DFT results

[r²SCAN] tetragonal W2Ge in P4/nmm: net magnetization = 0.00 μ_B/atom
[r2SCAN+rVV10] tetragonal GaIn2Os in P42/mnm: net magnetization = 0.00 μ_B/atom
[GGA-PBEsol] BaNi2B2 in Cmcm: net magnetization = 0.00 μ_B/atom
[r²SCAN] monoclinic Ga2S3 in C2/m: net magnetization = 0.00 μ_B/atom